Calculated properties

We ran r²SCAN on Al$_2$BAs$_3$ (I-4m2, no. 119) (at the lattice parameters of Al$_2$BP$_3$) and found that its average distance from each atom to its closest neighbor is 2.209 Å and its mean As-site bond distance (CN = 4) is 2.249 Å.